SevenNet-l3i5 (machine-learned potential) predicts that WNbAlC (P-6m2) has an elastic stiffness c44 of 71.21 GPa, a Poisson's ratio from the Hill-averaged bulk and shear moduli of 0.326, a v$_{L}$ (polycrystal) of 5.316 km s⁻¹, an isotropic aggregate V$_{S}$ of 2.700 km s⁻¹ and an elastic-constant Debye temperature T$_{D}$ of 372.0 K.